When SrCaF (space group P4/nmm) is calculated with r²SCAN, for the best-conducting or the mean polarisation, the lowest plasmon energy ħω_p (highest-conductivity or averaged polarization) is 3.38 eV.
We ran r²SCAN on TiGe7O16 (space group P2/m) and found that its volume per atom is 9.4 Å^3/atom.